Calculated properties

| compound | system | method | remark | result |
|---|---|---|---|---|
| Rh(CO)₂ adsorbed on Rh(111) already carrying 9.9 O adatoms per square nanometre | slab cell with a surface area of 1.01 nm² | rev-vdW-DF2 | this method missed its lab check on clean surfaces; the search may have missed a lower arrangement of the layer | E_form using solid Rh and CH₄, H₂O and H₂ gases as references 3.59 eV; coverage-induced change in adsorption energy from the clean surface (positive if weaker) 1.05 eV |
| amorphous In-Ga-Zn oxide (In:Ga:Zn = 10:1:1) | O atom (bonded to 3 In and 1 Zn; 3.74 Å from the defect) at an O vacancy (charge +2; the missing O was bonded to 3 In and 1 Zn; nearest metals In at 2.5 Å, In at 2.5 Å, In at 2.6 Å, Zn at 2.7 Å and In at 3.3 Å) | r²SCAN | not checked against measurements; a learned potential made the glass; without the cell's charged background, about 0.2 eV higher per unit of positive charge; with the core hole its sign may differ | initial-state O 1s core-level binding energy shift relative to the O average in the defect-free film 0.38 eV; initial-state O 1s core-level binding energy shift relative to the same atom in the defect-free structure 0.11 eV |
| perovskite-structured SrTiO₃ | (001) film at +2% biaxial strain, space group Ima2 | DFT-LDA | not checked against measurements | calculated energy gap 2.2 eV |
| MgO (magnesium oxide) | sodium interstitial defect (Naᵢ) | HSE | - | shortest Na–O separation, defect charge +1 1.95 Å |
| the gas-phase ion-pair formation e⁻ + i-C3F7I → CF3CFICF2⁺ + F⁻ + e⁻ | parent molecule: heptafluoro-2-iodopropane | ωB97M-V//ωB97X-D3(BJ) | not checked against measurements | E_th (thermochemical, 0 K) 10.16 eV |
| the aqueous cleavage of the Si-Ge bond of SiH2(GeH3)-GeH3 (a cluster model of SiGe) by water (helped by NH3) | 3 further explicit waters, etchant at 1 mol/L, direct path with no adduct | ωB97M-V/C-PCM//B3LYP-D4 | this method missed its lab check; ωB97M-V's barriers for Ge and SiGe are far above those from measured etch rates | overall free-energy barrier ΔG‡ (25 °C, largest climb from the reactants or any earlier minimum) 78.3 kJ/mol; log10 of the Eyring rate constant per bond (s⁻¹) at 25 °C and 1 M etchant -0.9 |
| gaseous Co(allyl)(CO)3 | name: (allyl)tricarbonylcobalt | binary-encounter-Bethe (BEB) theory on Hartree-Fock orbitals with an ωB97M-V threshold | not checked against measurements; its ionization threshold is unsure; Hartree-Fock's electronic state may differ from DFT's | peak electron-impact TICS 17.3 Å²; position of the maximum in the electron ionisation cross-section 95 eV |
| Si-rich a-SiN:H with 13 at.% H (Si₅₂N₅₆H₁₆ model) | reaction Si-Si + H2O → Si-OH + H-Si of one molecule with one Si-Si bond, at one 2.34 Å bond picked as typical, with the attacked Si bonded to 3 N and 1 Si, and the leaving Si to 2 N and 2 Si at angles of 98°, 118° and 121° to the bond, in the product | r2SCAN+rVV10 | the glass is a bond-switching model | attacked-Si Bader charge 3.13 e; AIM charge on the departing silicon atom 2.26 e; Bader effective charge of the O atom originating from the molecule -1.50 e; atoms-in-molecules (AIM) net charge of the transferred hydrogen -0.70 e |